Simulation summary

Cu1 Gd1 Se1 Sr1 Te2 in Cmcm
functional: r2SCAN+rVV10
net spin moment: 0.0 μB/atom

Al1 Pd1 Sc4 Zn2 in R-3m
functional: r2SCAN meta-GGA
K0: 90 GPa